First-principles data

r2SCAN molecular dynamics predicts that one impact of a neutral 35 eV Ar atom on Cu(111) with 9.1 nm⁻² of Cl added to the clean surface (θi = 0°, b = 0.84 Å from Cl at +1.6 Å and 0.17 Å from Cu at −0.4 Å relative to the top, T_slab = 0 K) (remark: not checked against measurements; one trajectory, not a mean) has a reflected Ar kinetic energy of 4.39 eV and a ratio of outgoing to incoming kinetic energy for scattered argon of 12.6 %.

PBE0-D4//rev-vdW-DF2 predicts that solid C3H9BF3P (SMILES C[P+](C)(C)[B-](F)(F)F) (molecular solid, space group: P21/m, formula units per primitive cell: 2) (remark: the same calculation in rev-vdW-DF2 missed its lab check on differences between like compounds) has a sublimation energy excluding zero-point and thermal contributions of 93.7 kJ/mol, a heat of sublimation at 298 K of 87.0 kJ/mol and a D4 dispersion correction to the static sublimation energy of 56.3 kJ/mol.

LDA on r2SCAN+rVV10 geometries predicts that a free-standing ZrO2 slab (parent phase: monoclinic P21/c, orientation: (-111), cation layers: 6) (clean, co-doped with 1 Ta_Zr + 1 N_O per 44 Å² cell in the outermost cation layer) (remark: the same calculation in r2SCAN+rVV10 missed its lab check) has an E_seg, energy with the dopant at the segregated site minus that with it at the film center of -0.390 eV per Ta.

HSE06 on r2SCAN+rVV10 geometries gives Al,Mo-codoped polar orthorhombic Hf0.5Zr0.5O2 (Pca2₁) with 12.5% Al and 6.25% Mo on the cation sites (zero external stress, single Hf13Zr13Al4Mo2O64 SQS cell, concerted ferroelectric switching via tetragonal geometry) (remark: not checked against measurements; the tetragonal structure is distorted; the reversed state isn't stable) a barrier height to the tetragonal (t) phase of 6.2 meV per formula unit.

r2SCAN+rVV10 predicts that the etch step (*Si)(*SiH)SiI2 + HI(g) → (*Si)SiI3 + *SiH2 (HI breaking the Si-Si chain bond; once the site has reacted with 1 HI) on hydrogen-terminated silicon (110) with one Si-H bond per top-layer atom (cell area 1.25 nm²) (remark: not checked against measurements; other bonds change too) has an energy of the product state with respect to the non-interacting reactants of -1.80 eV.

r²SCAN gives the (01-12) face of SiO2 in P3121 (α-quartz structure, 16.0 Å slab, relaxed in the 1×1 cell, cut between atomic planes 0.23 Å apart, with O outermost on one side and Si on the other, on the side cut with O outermost, for the outermost O atom) (remark: a lower magnetic state may have been missed; may depend on the slab's thickness; the slab may have begun to change phase, so it may depend on the thickness; the clean faces are a reconstruction, which may need heat to form; the indices depend on the axes' setting, which may be turned 180° about c from the usual one) an outward relaxation relative to the bulk-terminated position of -0.12 Å, a lateral atomic relaxation from the bulk-truncated position of 0.11 Å, a net Bader charge of -1.62 e and a closest O-Si contact of 1.622 Å.

r2SCAN+rVV10 predicts that HCOOH adsorbed on bare bixbyite In2O3(111) (coverage 0.56 per nm², reacted: split into CHO2 (on In) and H (on O), 1 O-H bond opened) (remark: other products may be lower) has an adsorption energy of the reacted state relative to the gas-phase molecule (negative if exothermic) of -2.74 eV.

r²SCAN gives the 13 non-hydroxyl O atoms (those within 4 Å of the defect) at interstitial H (charge -1; as a hydroxyl; nearest metals Ga at 2.2 Å, Ga at 2.2 Å, Zn at 2.4 Å, Ga at 2.9 Å and Ga at 3.1 Å) in amorphous ternary oxide containing gallium and zinc in a mole ratio of 2 to 1 (remark: not checked against measurements; a learned potential made the glass; metals trap two of the electrons; without the cell's charged background, about 0.2 eV higher per unit of positive charge) an average initial-state O 1s core-level binding energy shift relative to the same atoms in the defect-free structure of -0.03 eV.

harmonic transition-state theory on rev-vdW-DF2 predicts that the SiH4* → SiH3* + H* reaction on dmap-precovered (1.9 dmap/nm²) NiSi(111) with Ni/Si termination (1.54 nm² cell, dmap: 1-dimethylamino-2-propoxide) (remark: this method missed its lab check on clean surfaces' barriers; the layer has a lower arrangement that the search missed) has a log10 of the unblocked reaction probability per gas-surface encounter at 300 °C (no blocking by the layer) of -3.4.

r2SCAN with HSE06 band edges predicts that vanadium (V, which isn't a vacancy) on Al's site in InAl3As4 in P-43m (an ordered alloy, with the pure elements as reservoirs) (remark: not checked against measurements) has a formation energy for EF in the middle of the band gap of 1.11 eV and a favored charge state for the Fermi level at the gap center of 0.00 e.

transition-state theory on rev-vdW-DF2//r2SCAN+rVV10 predicts that the etch step *RuCl2 + *Cl → RuCl3(g) (the Ru is an adatom, and takes Cl from the terrace) on Ru(10-10) at a terrace loading of 1.1 Cl/nm² (0.92 nm² supercell) (remark: not checked against measurements; its electronic state is in doubt; r2SCAN+rVV10's magnetism here may be an artefact; the products lie above the transition state) has a log10 of the rate constant of the barrier-crossing step at 25 °C, with k in s⁻¹ of 4.8, a log10 of the rate constant of the barrier-crossing step at 250 °C, with k in s⁻¹ of 8.2 and a log10 of the rate constant of the barrier-crossing step at 600 °C, with k in s⁻¹ of 10.0.

harmonic transition-state theory on r2SCAN+rVV10//rev-vdW-DF2 predicts that the reaction Ti(N(CH3)2)Cl* → Ti(N(CH3)2)* + Cl* on Si/Ti-terminated Ti5Si3(0001) (remark: the same calculation in rev-vdW-DF2 missed its lab check on barriers; run without spin, with rev-vdW-DF2's change with spin added; the program warned about an electronic state) has a log10 of the forward rate constant in s⁻¹ at 200 °C of 7.8, a log10 of the forward rate constant in s⁻¹ at 300 °C of 8.7, a log10 of the forward rate constant in s⁻¹ at 400 °C of 9.2 and a common logarithm of the rate constant of the back reaction in s⁻¹ per site, at 300 °C and unit coverages of 5.9.

TASK gives N_O near the interface of the SiO2-capped polar faces of Al0.25Ga0.75N (interface 2 between Al0.25Ga0.75N (N face, (000-1)) and amorphous SiO2, 5.5 Å into the SiO2, 2 Si nearest neighbours) (remark: one site in one model; shallow levels aren't counted; its depth differs with its charge) a stable charge state q at EF = EV (Al0.25Ga0.75N) of 2 e and a thermodynamically stable charge state at EF = E_CBM in Al0.25Ga0.75N of -1 e.

HSE06 ΔSCF on r2SCAN+rVV10 geometries gives an N atom (in a molecule with no bond to the surface; bonded to H, N and C; donating an H bond to O) of intact adsorbed benzotriazole on hydroxyl-terminated α-Al2O3(0001) at a bridging OH coverage of 15.3 nm⁻² (surface coverage 0.73 nm⁻²) (remark: its lab check passed, but had no case like this) a N 1s binding energy (referenced to the vacuum level of the adsorbate-free surface, calibrated to one measured line) of 405.21 eV.

LAK on r2SCAN geometries predicts that an O atom (bonded to 1 In, 2 Ga and 1 Zn; to 1 In, 1 Ga and 1 Zn without the defect; 3.70 Å from the defect) at an O vacancy holding one H (charge -1; as H on metal; the missing O was bonded to 2 Ga and 2 Zn; nearest metals Ga at 1.8 Å, Zn at 2.2 Å, Ga at 2.4 Å, Zn at 3.3 Å and Ga at 3.6 Å) in a-In–Ga–Zn–O with cation ratio In:Ga:Zn = 1:3:2 (remark: such values missed their lab check; a learned potential made the glass; metals trap two of the electrons, and in HSE06 such forms are almost never as stable as charge +1) has a C_Q (e²qQ/h) of ¹⁷O of 3.05 MHz.

RPBE on r2SCAN geometries gives scandium diffusion via vacancies in HfC in Fm-3m (substituting for Hf, as a complex with a vacant Hf site) (remark: the same calculation in r2SCAN missed its lab check; a lower path may be missing) an activation energy for diffusion with a frozen-in vacancy concentration of 4.77 eV.